Computed values

compound & theory & remark & segregation energy relative to the most stable site in bulk Rh (negative = favourable) [eV] \\
\hline
S diffusion along the Σ7(321)[$\bar{1}$11] STGB in fcc Rh & DFT (PBEsol) & the same calculation in r2SCAN missed its lab check & -1.66 \\